Simulation summary

At the r²SCAN with independent particles and HSE06's gap level, orthorhombic HfN2S2Tb2 in Cmce, No. 64 (gap: HSE06, wavelength: 589, thickness: 500) shows a spread of the onset of absorption between polarisations of 0.43 eV, an absorption coefficient at 589 nm of 0.00 per μm, a limiting solar efficiency of a film 500 nm thick of 8.9 % and an electronic permittivity by independent particles of 6.99.

At the r²SCAN with independent particles and HSE06's gap level, CsKMg2F6 in Fm-3m (gap: HSE06, wavelength: 589, thickness: 500) shows a spread of the onset of absorption between polarisations of 0.00 eV, an absorption coefficient at 589 nm of 0.00 per μm, an electronic permittivity by independent particles of 2.20 and a Abbe number of 104.1.